Computed values

bare Mo(110) surface, N atom (in C8H21N2Si; bonded to H, C and Si, and to Mo of the surface; one of 2 alike) of reacted SiH2(NHtBu)2 (split into C8H21N2Si (on Mo) and H (on Mo)), coverage 0.65 per nm²; r²SCAN ΔSCF on r²SCAN+rVV10 geometries (remark: its lab check passed, but had no case like this; other products may be lower); core-level N 1s binding energy (from the Fermi level, calibrated to one measured line): 398.60 eV
amorphous In-Ga oxide (In:Ga = 1:5), Ga atom (with a share of the trapped electrons; neighbours O at 1.89, 1.92 and 2.09 Å; nearest metal In at 2.66 Å; 2.71 Å from the defect) at interstitial H (charge -1; as a hydroxyl; nearest metals Ga at 2.5 Å, In at 2.7 Å, Ga at 2.7 Å, Ga at 2.9 Å and Ga at 2.9 Å); HSE06 ΔSCF on r²SCAN geometries (remark: not checked against measurements; a learned potential made the glass; metals trap two of the electrons, and in HSE06 such forms are almost never as stable as charge +1; without the cell's charged background, about 0.2 eV higher per unit of positive charge); core-level Ga 2p binding-energy shift (relative to its element's mean in the defect-free film): -0.44 eV
amorphous-phase Ga2O3, Ga atom (bonded to 4 O; 3.22 Å from the defect) at an O vacancy holding two H (charge 0; as two H on metals; the missing O was bonded to 3 Ga; nearest metals Ga at 1.7 Å, Ga at 2.1 Å, Ga at 2.9 Å, Ga at 3.2 Å and Ga at 3.5 Å); r2SCAN (remark: such values missed their lab check; a learned potential made the glass); quadrupole coupling C_Q of ⁷¹Ga: -22.7 MHz; field-gradient asymmetry η: 0.12
a-In–Ga–Zn–O with cation ratio In:Ga:Zn = 3:1:2, In atom (with a share of the trapped electrons; neighbours O at 2.12, 2.22 and 2.26 Å; nearest metal Zn at 3.05 Å; 1.47 Å from the defect) at an O vacancy with one H 2.8 Å away (charge -1; as H on metal; the missing O was bonded to 2 In, 1 Ga and 1 Zn; the metals nearest to the vacant site are In at 1.5 Å, In at 2.1 Å, Zn at 2.2 Å, Ga at 2.2 Å and Ga at 3.4 Å); r2SCAN (remark: not checked against measurements; a learned potential made the glass; metals trap two of the electrons, and in HSE06 such forms are almost never as stable as charge +1; without the cell's charged background, about 0.2 eV higher per unit of positive charge; with the core hole its sign may differ); initial-state In 1s binding-energy shift (relative to its element's mean in the defect-free film): 0.47 eV; initial-state In 1s binding-energy shift (relative to the same atom without the defect): 0.03 eV
anatase TiO2 (I4_1/amd), Sc_Ti, charge 0, spin 1/2, about C2v symmetry, nucleus: O with 2 Ti at 2.09 Å and 1 Sc at 2.24 Å, with the most spin; PBEsol on HSE06 geometries (remark: a lower, rearranged state exists); isotropic ¹⁷O hyperfine coupling a: -25.4 MHz; axial ¹⁷O hyperfine coupling b (A∥ = a + 2b): -98.3 MHz; quadrupole coupling eQVzz/h of ¹⁷O: -10.3 MHz; net spin on the atom (in its Voronoi cell): 0.680 electrons
N dangling bond (two Si back-bonds) carrying added H in the interface region of Si3N4 on polar Al0.25Ga0.75N, 5.3 Å into the amorphous Si3N4 from interface 1, the metal face, (0001), of Al0.25Ga0.75N against Si3N4; HISS (remark: one site in one model; shallow levels aren't counted; a lower structure may be missing; a form with H as a separate proton is probably lower); stable charge across the gap of Al0.25Ga0.75N: 0.00 e
Ti-terminated TiN(111) surface, free of adsorbates, etch step HCl(g) → Cl (on 3 Ti) + H (on 3 Ti) (HCl breaking its H-Cl bond), 0.93 nm² cell; RPBE//r²SCAN+rVV10 (remark: not checked against measurements; its electronic state is in doubt; r2SCAN+rVV10's magnetism here may be an artefact); reaction energy (from the separated reactants to the product): -3.08 eV
F-Si(100) surface (2×1, 1 F on each dimer atom), etch step (*Si)2SnF2 → the surface without it + SnF2(g) (SnF2 leaving; once the site has reacted with 1 F2; Sn in place of the reacting Si atom), 1.18 nm² cell; HSE06-D3(BJ)//r²SCAN+rVV10 (remark: r2SCAN+rVV10 missed its lab check on barriers; a higher saddle may lie on the way; the saddle covers only a later part of the step; the saddle may be that of another motion); activation barrier: 1.44 eV; overall barrier (largest rise from any state to a later one, desorption included): 2.21 eV